Calculated properties

hydroxylated rutile SnO2(110), with 4.7 terminal OH and 4.7 bridging OH per nm², ordered monolayer of the aminosilane C16H37NSi (O-H* + R-SiMe2(NMe2) → O-SiMe2R* + HNMe2, R = dodecyl), 2.33 molecules per nm², 1 per cell
functional: rev-vdW-DF2
remark: sensitive to the slab's thickness
tail gauche bond count: 0 per cell
⟨N_bonds⟩ (molecule–surface): 1 per molecule
length of the bond between the molecule's silicon atom and the surface oxygen atom: 1.69 Å